DFT results

Formula & Symmetry & Case & Theory & Electron effective mass [m₀] \\
\hline
NaSrHfNbO6 & F-43m & +3% biaxial strain in the (001) plane & r2SCAN meta-GGA & 0.56 \\